Simulation summary

We ran r2SCAN+rVV10 on AlCl₃ on the bare gold (111) surface (not dissociated, surface concentration 0.86E14 cm-2) (remark: the real surface's reconstruction is left out) and found that its closest bonding distance of adsorbate Al to surface Au is 2.50 Å and its largest Δd(Al-Cl) on adsorption is 0.073 Å.